Simulation summary

B3LYP-D4/C-PCM run on SiH(OH)-Si + H₂O₂ reaction (aqueous Si-Si oxidation, Si(100) modeled as an edge of the H-terminated Si10 cage), microsolvated by 3 additional H2O, c(etchant) = 1 mol/L, oxidation in multiple steps (remark: this method missed its lab check) finished: free energy rise between the two structures that determine the ωB97M-V barrier (25 °C) = 80.9 kJ/mol
B3LYP-D4/C-PCM run on Si(SiH₃)(SnH₃)(OH)-H + HF (Si-H cleavage in water, SiGeSn cluster model), 1 M etchant, 3 more waters treated explicitly, associative channel (remark: this method missed its lab check) finished: free energy rise between the two structures that determine the ωB97M-V barrier (25 °C) = 77.8 kJ/mol
B3LYP-D4/C-PCM run on the aqueous cleavage of the Si-O bond of SiH2(SiH3)-OH (a cluster model of silicon) by HF, 3 further explicit waters, etchant at 1 mol/L, associative path (remark: this method missed its lab check) finished: free energy rise between the two structures that determine the ωB97M-V barrier (25 °C) = 62.0 kJ/mol
B3LYP-D4/C-PCM run on wet-etch step in which HF in water breaks the Ge-Si bond of the SiGe cluster model Ge(SiH₃)F₂-SiH₃, 1 M etchant, +3 explicit H2O, direct reaction, no adduct formed (remark: this method missed its lab check; ωB97M-V's barriers for Ge and SiGe are far above those from measured etch rates) finished: free energy rise between the two structures that determine the ωB97M-V barrier (25 °C) = 182.1 kJ/mol
B3LYP-D4/C-PCM run on aqueous Si(CH₂SiH₃)₂(OH)-CH₂SiH₃ + HF₂⁻ reaction (Si-C bond broken, SiC or SiCO cluster model), 1 M etchant, 3 more waters treated explicitly, associative channel (remark: this method missed its lab check) finished: free energy rise between the two structures that determine the ωB97M-V barrier (25 °C) = 174.8 kJ/mol
B3LYP-D4/C-PCM run on the aqueous cleavage of the Si-N bond of Si(NHSiH3)2(NH2)-NH2 (a cluster model of silicon nitride) by OH⁻, 3 further explicit waters, etchant at 1 mol/L, associative path (remark: this method missed its lab check; ωB97M-V's Si-N barriers are far below those from measured etch rates) finished: free energy rise between the two structures that determine the ωB97M-V barrier (25 °C) = 69.1 kJ/mol
B3LYP-D4/C-PCM run on aqueous cleavage of the Si-Si bond of SiH3-SiH3 (a cluster model of silicon) by acid hydrolysis with H3O⁺, 1 M etchant, +3 explicit H2O, direct reaction, no adduct formed (remark: this method missed its lab check; probably too high, as the hydronium must stay beside the bond) finished: free energy rise between the two structures that determine the ωB97M-V barrier (25 °C) = 185.0 kJ/mol
B3LYP-D4/C-PCM run on NH₃-assisted hydrolysis of the Sn–O bond in the SnO₂ cluster model Sn(OH)₃-OSn(OH)₃ in aqueous solution, hydrolysis in 1 M etchant with 3 extra explicit solvent waters (remark: this method missed its lab check; the metal has fewer neighbors than in many solids, so may react far more easily than its film; the metal may hold too few waters; ωB97M-V's barriers on metals are below measured ones; forms with a further bridge, which can be much lower, were left out) finished: free energy rise between the two structures that determine the ωB97M-V barrier (25 °C) = 41.2 kJ/mol
B3LYP-D4/C-PCM run on Zr–N bond cleavage in Zr(OH)₃-NHZr(OH)₃ (a cluster model of an oxidized zirconium nitride surface) by HF₂⁻ in aqueous solution, extra explicit waters: 3, etchant: 1 M, path: new group binds to the metal first (remark: this method missed its lab check; rough, as its top isn't a saddle; the metal has fewer neighbors than in many solids, so may react far more easily than its film; the metal may hold too few waters; ωB97M-V's barriers on metals are below measured ones; forms with a further bridge, which can be much lower, were left out) finished: free energy rise between the two structures that determine the ωB97M-V barrier (25 °C) = 58.1 kJ/mol
B3LYP-D4/C-PCM run on Si-C cleavage by HF(aq) in Si(CH₂SiH₃)F₂-CH₂SiH₃ (cluster model for SiC or SiCO), 1 M etchant, 3 more waters treated explicitly, associative channel (remark: this method missed its lab check) finished: free energy rise between the two structures that determine the ωB97M-V barrier (25 °C) = 174.5 kJ/mol
B3LYP-D4/C-PCM run on Ti-O bond-breaking reaction in wet etching of Ti silicate by aqueous H₃PO₄ (cluster model Ti(OH)₃-OSi(OH)₃), extra explicit waters: 3, etchant: 1 M, path: new group binds to the metal first (remark: this method missed its lab check; the metal has fewer neighbors than in many solids, so may react far more easily than its film; the metal may hold too few waters; ωB97M-V's barriers on metals are below measured ones; forms with a further bridge, which can be much lower, were left out) finished: free energy rise between the two structures that determine the ωB97M-V barrier (25 °C) = 25.5 kJ/mol
B3LYP-D4/C-PCM run on H₃PO₄-assisted hydrolysis of the Si–N bond in the silicon oxynitride cluster model Si(OSiH₃)₂(NH₂)-NHSiH₃ in aqueous solution, 1 M etchant, 3 more waters treated explicitly, associative channel (remark: this method missed its lab check; probably overstates the barrier, as another protonated group would leave first; ωB97M-V's Si-N barriers are far below those from measured etch rates) finished: free energy rise between the two structures that determine the ωB97M-V barrier (25 °C) = 28.8 kJ/mol
B3LYP-D4/C-PCM run on the aqueous cleavage of the Si-O bond of Si(OH)-O at a corner of the prism Si6O9, on the edge between its two triangles, whose other corners bear H (a cluster model of SiO2) by HF2⁻, 3 further explicit waters, etchant at 1 mol/L, associative path (remark: this method missed its lab check) finished: free energy rise between the two structures that determine the ωB97M-V barrier (25 °C) = 65.1 kJ/mol
B3LYP-D4/C-PCM run on Si–O bond cleavage in Si(OH)F₂-OSiH₃ (SiO₂ cluster model) by acetic acid in aqueous solution, 1 M etchant, 3 more waters treated explicitly, associative channel (remark: this method missed its lab check) finished: free energy rise between the two structures that determine the ωB97M-V barrier (25 °C) = 78.4 kJ/mol
B3LYP-D4/C-PCM run on reaction of the HF₂⁻ anion with YF₂(H₂O)–OY(OH)₂(H₂O) (model compound for Y₂O₃) that cleaves the Y–O linkage in water, extra explicit waters: 3, etchant: 1 M, path: new group binds to the metal first (remark: this method missed its lab check; rough, as its top isn't a saddle; the metal has fewer neighbors than in many solids, so may react far more easily than its film; the metal may hold too few waters; ωB97M-V's barriers on metals are below measured ones; forms with a further bridge, which can be much lower, were left out) finished: free energy rise between the two structures that determine the ωB97M-V barrier (25 °C) = 30.1 kJ/mol
B3LYP-D4/C-PCM run on aqueous-phase scission by HCl of the In–N linkage in the [In(OH)₃–NH₂]⁻ cluster representing InN in basic solution, pathway with the new ligand coordinating to the metal first, 3 additional explicit waters, preformed etchant complex at 1 mol/L (remark: this method missed its lab check; the metal has fewer neighbors than in many solids, so may react far more easily than its film; the metal may hold too few waters; ωB97M-V's barriers on metals are below measured ones) finished: free energy rise between the two structures that determine the ωB97M-V barrier (25 °C) = 35.8 kJ/mol
B3LYP-D4/C-PCM run on the aqueous cleavage of the Nb-N bond of NbO(OH)2-NHNbO(OH)2 (a cluster model of the oxidised surface of a nitride of Nb) by water, 3 further explicit waters, in pure water, hydrolysis (remark: this method missed its lab check; the metal has fewer neighbors than in many solids, so may react far more easily than its film; the metal may hold too few waters; ωB97M-V's barriers on metals are below measured ones; forms with a further bridge, which can be much lower, were left out) finished: free energy rise between the two structures that determine the ωB97M-V barrier (25 °C) = 25.4 kJ/mol
B3LYP-D4/C-PCM run on Si–O bond scission in Si(OSiH₃)₂F-OSiH₃, a molecular model of SiO₂, via acidic hydrolysis with H₃O⁺ in water, 1 M etchant, 3 more waters treated explicitly, associative channel (remark: this method missed its lab check; probably too high, as the hydronium must stay beside the bond) finished: free energy rise between the two structures that determine the ωB97M-V barrier (25 °C) = 112.6 kJ/mol
B3LYP-D4/C-PCM run on aqueous-phase Si–O bond scission in the SiO₂ cluster model Si(OSiH₃)₂(OH)-OSiH₃ by HF in the presence of H₃PO₄, associative mechanism, 3 additional explicit waters, preformed etchant complex at 1 mol/L (remark: this method missed its lab check) finished: free energy rise between the two structures that determine the ωB97M-V barrier (25 °C) = 66.8 kJ/mol
B3LYP-D4/C-PCM run on rupture of the silicon–chlorine bond in Si(OSiH₃)₂(OH)-Cl (a molecular model of SiO₂ with residual chlorine) by the OH⁻ ion in aqueous medium, 1 M etchant, +3 explicit H2O, direct reaction, no adduct formed (remark: this method missed its lab check) finished: free energy rise between the two structures that determine the ωB97M-V barrier (25 °C) = 56.6 kJ/mol
B3LYP-D4/C-PCM run on the aqueous cleavage of the Si-O bond of Si(NH2)3-OSiH3 (a cluster model of silicon oxynitride) by F⁻, 3 further explicit waters, etchant at 1 mol/L, associative path (remark: this method missed its lab check) finished: free energy rise between the two structures that determine the ωB97M-V barrier (25 °C) = 82.4 kJ/mol
B3LYP-D4/C-PCM run on aqueous cleavage of the Si-Br bond of Si(SiH3)3-Br (a cluster model of silicon after a halogen's etch) by water (helped by NH4⁺), 1 M etchant, 3 more waters treated explicitly, associative channel (remark: this method missed its lab check) finished: free energy rise between the two structures that determine the ωB97M-V barrier (25 °C) = 45.3 kJ/mol
B3LYP-D4/C-PCM run on aqueous-phase silicon–nitrogen bond hydrolysis assisted by H₃PO₄ in silicon nitride modeled as the Si(NHSiH₃)(OH)₂-NHSiH₃ cluster, 1 M etchant, 3 more waters treated explicitly, associative channel (remark: this method missed its lab check; ωB97M-V's Si-N barriers are far below those from measured etch rates) finished: free energy rise between the two structures that determine the ωB97M-V barrier (25 °C) = 45.4 kJ/mol
B3LYP-D4/C-PCM run on Si–N bond rupture upon HF attack on the silicon nitride model compound Si(NH₂)₂F-NHSiH₃ in aqueous media, no further explicit waters, etchant at 1 mol/L, associative path (remark: this method missed its lab check; probably overstates the barrier, as another protonated group would leave first; ωB97M-V's Si-N barriers are far below those from measured etch rates) finished: free energy rise between the two structures that determine the ωB97M-V barrier (25 °C) = 105.4 kJ/mol